GLLB-SC run on MgBeCd₄Se₆ (P3m1, trigonal) finished: directional harmonic mean hole mass ⟨1/mh*⟩⁻¹ = 0.374 m_0
PET-OMat-S (machine-learned potential) run on HfTiO₄ (P4̄2₁m, tetragonal), -0.5% equibiaxial strain in (001) finished: energy difference ΔE with respect to the unstrained lattice = 0.634 meV per atom, average of the two in-plane principal stresses (tension taken as positive) = -1.738 GPa
PET-MAD-S 1.6 (machine-learned potential) run on PdHgIn₄ (Imma, orthorhombic) finished: atomic volume = 24.0 Å3/atom
DFT-HSE06 run on 6H hexagonal perovskite Ba₃SrTa₂O₉, pressure: 9 GPa finished: calculated lowest direct band-gap energy E_dir = 5.768 eV